DFT results

a collision-limit estimate on PBE0-D3(BJ) gives the gas-phase reaction BiH2(NMe2) → BiH2 + NMe2 (remark: not checked against measurements) an upper bound on log10(k∞/s⁻¹) at 200 °C of 1.3, an upper bound on log10(k∞/s⁻¹) at 300 °C of 4.2 and an upper bound on log10(k∞/s⁻¹) at 400 °C of 6.3.
a collision-limit estimate on r²SCAN-D4//PBE0-D3(BJ) gives the gas-phase reaction HfI(NMe2)3 → Hf(NMe2)3 + I (remark: not checked against measurements) an upper bound on log10(k∞/s⁻¹) at 200 °C of -26.7, an upper bound on log10(k∞/s⁻¹) at 300 °C of -19.1 and an upper bound on log10(k∞/s⁻¹) at 400 °C of -13.7.
a collision-limit estimate on ωB97M-V//PBE0-D3(BJ) gives the gas-phase reaction W(CF3)Cl5 → WCl5 + CF3 (remark: not checked against measurements; spin-orbit coupling is treated only roughly) an upper bound on log10(k∞/s⁻¹) at 200 °C of 10.9 and an upper bound on log10(k∞/s⁻¹) at 300 °C of 12.3.
a collision-limit estimate on ωB97M-V//PBE0-D3(BJ) gives the gas-phase reaction SeMe(NMe2) → SeMe + NMe2 (remark: not checked against measurements) an upper bound on log10(k∞/s⁻¹) at 200 °C of -2.6, an upper bound on log10(k∞/s⁻¹) at 300 °C of 1.1 and an upper bound on log10(k∞/s⁻¹) at 400 °C of 3.7.